Simulation summary

- hydroxylated (-111) surface of monoclinic ZrO2 with 4.5 bridging OH groups per nm², surface O atom (bonded to H and Zr, and to Si of the adsorbate; 0.6 Å above the adsorbate-free surface's top heavy atom) beside intact adsorbed SiH4, coverage = 0.75/nm2: HSE06 ΔSCF on r2SCAN+rVV10 geometries (remark: its lab check passed, but had no case like this; a bond of the surface opens) core-level O 1s binding energy (from the vacuum level of the adsorbate-free surface, calibrated to one measured line) 536.85 eV, core-level O 1s binding-energy shift (relative to the substrate's own line) 2.21 eV